compound  symmetry  system  functional  result
Nb4C3  I4/mmm  on the lattice of W4C3  r2SCAN  density of electronic states g(E) within roughly 0.2 eV on either side of the Fermi level 0.374 states/eV per atom
ordered Al0.5In0.5N  P-4m2, tetragonal  under uniaxial strain of +2% in the [100] direction  r2SCAN  cell volume per atom 12.9 Å³/atom